formula	space group	functional	remark	ΔHf [eV/atom]	measured
Zr3Cu4Ge2	P-62m	PBE	doubtful: it includes the strain energy of another functional's geometry	-0.5	-
rock salt AlAs	Fm3̄m	r2SCAN+D3(BJ)	doubtful: it includes the strain energy of another functional's geometry	-0.3	AlAs (zincblende, F-43m): formation enthalpy = -116.3 kJ/mol (300 K)